Calculated properties

Compound  Symmetry  Case  Method  Remark  Quadrupole coupling constant e²qQ/h of ⁷⁵As [MHz]
zinc-blende GaAs  F-43m  Se on As's site next to a vacancy of Ga, charge -1, spin 1/2, about Cs symmetry, nucleus: As with 4 Ga at 2.45 to 2.47 Å, 4.15 Å from the atom with the most spin, mean of 2 alike  r²SCAN on HSE06 geometries  probably depends on the cell's size; rough, as it's sensitive to the k-mesh  -5.46